DFT results

r2SCAN ΔSCF predicts that As on Si's site next to F on O's site in α-quartz SiO2 (P3221) (charge -2, atom: F with 1 Si at 1.74 Å, part of the defect) (remark: such values missed their lab check, which had only other elements) has a F 1s core-level binding energy shift relative to substitutional F on the O site in charge state +1 of -7.70 eV, an initial-state contribution to the F 1s core-level shift relative to substitutional F on the O site in charge state +1 of -7.14 eV and a final-state relaxation contribution to the F 1s BE shift (reference: F on the O sublattice at charge +1) of -0.56 eV.